crystal & space group & system & theory & result \\
\hline
Y$_3$Cu$_4$ & Immm & - & r2SCAN meta-GGA & V/N 20 Å³ per atom \\
ScTi$_4$Mn$_2$ & I4/mmm & - & DFT (PBEsol) & compression modulus 126 GPa \\
Ba2LaTi3H3O6 & P63/mmc & double counting: following, kelvin: 600 & r²SCAN+DMFT at 600 K, paramagnetic & DMFT gap in the paramagnetic phase 0.0 eV; m*/m$_{DFT}$ from DMFT 1.40; largest long-lived local moment along one axis in paramagnetic DMFT 0.38 μ_B \\
Rb$_3$Ba$_7$Ni$_5$Ir$_5$O$_{30}$ & P3m1 & - & r2SCAN meta-GGA & E$_{form}$ -1.7 eV atom⁻¹ \\